Calculated properties

| Compound | Space group | Functional | Remark | Energy of mixing ΔE_mix (reference states: Hf4Ti3IrSi8 and Hf4Zr3IrSi8, both in space group Pm) [meV per atom] |
|---|---|---|---|---|
| Hf4 Ir1 Si8 Ti1 Zr2 | Pm | r2SCAN+SOC | doubtful: it includes the strain energy of another functional's geometry | 8.452 |
| Hf4 Ir1 Si8 Ti2 Zr1 | Pm | optB88-vdW | doubtful: it includes the strain energy of another functional's geometry | 0.576 |